Within PET-MAD-S 1.6 (machine-learned potential), cubic AuAgZr<sub>6</sub> (space group Pm-3, no. 200) is found to have a bulk modulus of 101 GPa. Within PET-OMat-S (machine-learned potential), monoclinic Pb<sub>5</sub>Ir<sub>2</sub> (space group C2/c, no. 15) is found to have a bulk modulus of 71 GPa. CsBrF6 (space group R-3m) was studied in LDA, where its bulk modulus equals 28 GPa. Within MACE-MPA-0 (machine-learned potential), triclinic Ta<sub>6</sub>VZr<sub>3</sub>Si<sub>8</sub> (space group P1, no. 1) is found to have a bulk modulus of 182 GPa. Within vdW-DF2, cubic MoTa<sub>4</sub>Ti (space group F-43m, no. 216) is found to have a bulk modulus of 156 GPa. Within HSE, La2CoIn8 (space group P4/mmm) is found to have a bulk modulus of 63 GPa. hexagonal Hf<sub>2</sub>CAs (space group P6<sub>3</sub>/mmc, no. 194) (on the lattice of Hf2CSb) was studied in r²SCAN, where its bulk modulus equals 106 GPa. Within r²SCAN, MgCdCu3Al (space group P63mc) is found to have a bulk modulus of 106 GPa.